DFT results

Task: estimate the PBEsol on HSE06 geometries result for a Si dangling bond (backed by two O and one Si) with B in place of the Si (charge 0; 1.1 Å into the amorphous SiO2 from the interface; nearest its centre are B at 0.0 Å, O at 1.4 Å and O at 1.4 Å) in a stack of Si<sub>0.75</sub>Ge<sub>0.25</sub>(110)/SiO<sub>2</sub> heterostructure with the Si<sub>0.75</sub>Ge<sub>0.25</sub> epitaxially strained to Si (remark: atoms' shifts narrowly missed their lab check; one small model of the interface).
Answer: initial-state ΔBE(Si 2p) due to the defect (avg. of 2 atoms, 3.6 Å from defect center) -0.01 eV, initial-state O 1s binding energy shift due to the defect, for a single atom 3.6 Å from the defect centre 0.03 eV, initial-state O 1s binding energy shift due to the defect, for a single atom 3.7 Å from the defect centre 0.02 eV, initial-state Ge 2p binding energy shift due to the defect, for a single atom 3.8 Å from the defect centre -0.02 eV, initial-state O 1s binding energy shift due to the defect, for a single atom 3.9 Å from the defect centre -0.01 eV and defect-induced initial-state O 1s binding-energy shift for one atom 4.0 Å from the defect center (lower-valued of 2 site types at that distance) 0.09 eV

Q: What does PBEsol on HSE06 geometries give for a Si vacancy (charge -1; spin moment 1 μB; 1.4 Å into the 4H-SiC from the interface at the C face (000-1) of 4H-SiC; nearest its centre are C at 0.5 Å, C at 1.7 Å and C at 1.7 Å) in a stack of 4H-SiC slab with SiO<sub>2</sub>-covered polar surfaces (remark: atoms' shifts narrowly missed their lab check; one small model of the interface; atoms move off their sites)?
A: The change in Si 2p binding energy on introducing the defect (initial-state model, single atom, higher in value of 2 kinds of site 3.0 Å from the defect centre) is -0.35 eV, the initial-state O 1s binding energy shift due to the defect, for a single atom 3.0 Å from the defect centre is -0.43 eV, the defect-induced initial-state Si 2p binding-energy shift for one atom 3.1 Å from the defect center (lower-valued of 2 site types at that distance) is -0.80 eV and the mean defect-induced chemical shift of the silicon 2p binding energy (initial state, 3 atoms, higher-valued of 2 environments at 3.1 Å from the defect centre) is -0.40 eV.

Task: estimate the PBEsol on HSE06 geometries result for interstitial H (charge -1; 7.4 Å into the Si from the interface; nearest its centre are H at 0.0 Å, Si at 1.7 Å and Si at 2.3 Å) in a stack of Si(001) with an overlayer of Si<sub>4</sub>O<sub>5</sub>N<sub>2</sub> (remark: atoms' shifts narrowly missed their lab check; one small model of the interface).
Answer: initial-state Si 2p binding energy shift due to the defect, for a single atom 1.7 Å from the defect centre -0.43 eV, initial-state Si 2p binding energy shift due to the defect, for a single atom 2.3 Å from the defect centre -0.34 eV, initial-state Si 2p binding energy shift due to the defect, for a single atom 2.5 Å from the defect centre -0.33 eV, defect-induced initial-state Si 2p binding-energy shift for one atom 2.6 Å from the defect center (lower-valued of 2 site types at that distance) -0.51 eV, change in Si 2p binding energy on introducing the defect (initial-state model, single atom, higher in value of 2 kinds of site 2.6 Å from the defect centre) -0.33 eV and initial-state ΔBE(Si 2p) due to the defect (avg. of 2 atoms, 2.7 Å from defect center) -0.47 eV